Simulation summary

When CsLaSeTe in Pmm2 is calculated with PET-MAD-S 1.6 (machine-learned potential), the formation energy is -1.62 eV/atom.

We ran DFT (PBE) on WSiO4 in I-4m2 and found that its formation energy is -1.93 eV/atom.

When ordered W0.5Mo0.5Se1.75Te0.25 in Pm is calculated with r2SCAN+rVV10 (remark: doubtful: it includes the strain energy of another functional's geometry), the formation energy is -0.59 eV/atom.

When Nb3MoS7Se in P3m1 is calculated with r2SCAN+D3(BJ), the formation energy is -1.17 eV/atom.

We ran PBE+rVV10L on CdSrCuO3 in Imm2 (remark: doubtful: it includes the strain energy of another functional's geometry) and found that its formation energy is -1.46 eV/atom.

We ran TPSS on Zn3SSeTe in Imm2 (remark: doubtful: it includes the strain energy of another functional's geometry) and found that its formation energy is -0.58 eV/atom.

When KPtIn in F-43m is calculated with DFT (PBE), the formation energy is -0.02 eV/atom.

When HfCrTiN3 in Imm2 is calculated with PBE+rVV10L (remark: doubtful: it includes the strain energy of another functional's geometry), the formation energy is -1.40 eV/atom.